Simulation summary

Crystal & Symmetry & System & Theory & Remark & Result \\
\hline
hexagonal Ru & P6$_3$/mmc, hexagonal & freestanding 1.17 nm thick membrane with (10$\bar{1}$0) surface orientation, made, 10 atomic layers, both faces Ru-terminated and cut 0.78 Å above the next layer, with 8.7 Cl atoms/nm² adsorbed in an ordered layer on the top face & PBEsol on rescaled r2SCAN geometries & this method missed its lab check on elements' work functions & (Φ$_{top}$ + Φ$_{bottom}$)/2 4.97 eV \\
an adlayer of CH on Al/Cu-terminated θ-CuAl2(101) & - & 1.41 nm² cell & rev-vdW-DF2 & - & WF at 0.7 per nm² 4.53 eV; average net Bader charge on each adsorbate at 0.7 nm^-2 -1.97 e; WF at 2.1 per nm² 4.35 eV; average net Bader charge on each adsorbate at 2.1 nm^-2 -1.93 e \\
an adlayer of Cp on Al-terminated NiAl(100) & - & 1.0 nm² cell & rev-vdW-DF2 & - & WF at 4.0 per nm² 3.58 eV; average net Bader charge on each adsorbate at 4.0 nm^-2 -1.41 e \\
clean ZrN(100) surface after uptake of 1.2 O atoms/nm² & - & 0.84 nm² cell & rev-vdW-DF2//r2SCAN+rVV10 & a rebuilt layer, which a real surface needn't reach & Φ 3.99 eV; work function change relative to the unmodified surface 1.27 eV \\